## interstitial H near the Si4O5N2/Si(001) interface, 1.3 Å into the Si from interface 1, bonded to 1 N at charge +1, bonded to 1 Si at charge -1
DFT-HSE06 results
remark: one site in one model; its depth differs with its charge; this method missed its lab check; includes rebonding
configuration coordinate displacement ΔQ for the +1/-1 transition: 6.0 amu^½ Å

## O vacancy filled by one H in amorphous In-Si-Zn oxide, In:Si:Zn atomic ratio 3:1:2, 12 sampled sites that can trap electrons, Fermi level at the conduction band minimum
HISS results
remark: a learned potential made the glass; not checked against measurements
proportion of sites with equilibrium charge state +1: 92 %
proportion of sites with equilibrium charge state -1: 8 %

## AlN (aluminium nitride), point defect Mn_Al, charge 0, spin 2, about C3v symmetry, nucleus: Mn with 4 N at 1.91 to 1.99 Å, part of the defect and with the most spin
DD-PBE0 on HSE06 geometries results
spin density integrated over the atom's Voronoi cell: 3.763 electrons

## the first intermediate in the aqueous cleavage of the Ti-O bond of TiF3-OTi(OH)3 (a cluster model of TiO2) by F⁻, 3 further explicit waters, etchant at 1 mol/L, a path on which the metal first binds the new group; at this point: with the bond whole and a new group other than water on the metal
ωB97M-V/SMD//B3LYP-D4 results
Ti–O(leaving group) Wiberg bond index: 1.27